Calculated properties

At the r²SCAN+rVV10 level, bis(N,N'-diisopropylacetamidinato)magnesium adsorbed on hydroxylated α-Al2O3(0001), with 15.3 bridging OH per nm² (coverage 0.73 per nm², intact) shows a shortest bond from adsorbate Mg to surface O of 2.16 Å, a shortest hydrogen bond (O-H···N, from the surface's H to the acceptor) of 2.09 Å, a largest change in Mg-N bond length on adsorption of 0.217 Å, a largest change in C-N bond length on adsorption of 0.023 Å and a largest change in C-C bond length on adsorption of -0.010 Å.